Calculated properties

Crystal  Symmetry  System  Method  Result  measured
Bi2ScO4F  C2/m  on the lattice of Bi2TlO4F  DFT (PBEsol)  computed minimum vertical band gap 2.467 eV  -
AgCNS  Pnnm  -1.5% biaxial strain in the (001) plane  r2SCAN+D3(BJ)+SOC  computed minimum vertical band gap 2.759 eV  -
Ge5Si  I-4m2  -0.8% biaxial strain in the (001) plane  hybrid DFT (HSE06)  computed minimum vertical band gap 1.146 eV; E_strained − E_unstrained 1.994 meV/atom; average in-plane normal stress (+ tensile, − compressive) -1.315 GPa  -
aluminum nitride  -  -1% uniaxial strain along [0001]  DD-r2SCANH  computed minimum vertical band gap 6.668 eV  unstrained AlN (wurtzite, P63mc): band gap 6.02 eV (298 K)
H3SBr  R3m  -1.5% uniaxial strain along [1-100]  DD-r2SCANH  computed minimum vertical band gap 6.952 eV  -
Hf2ZrSSe5  Cm  +1% biaxial strain in the (001) plane  HSE06+D3  computed minimum vertical band gap 2.051 eV; E_strained − E_unstrained 2.069 meV/atom; average in-plane normal stress (+ tensile, − compressive) 1.361 GPa  -
SnZnS2  R3m  +0.75% biaxial strain in the (0001) plane  MGGAC  computed minimum vertical band gap 1.762 eV  -
Ti3Si4C7  R3m  -  DD-r2SCANH  computed minimum vertical band gap 1.908 eV  -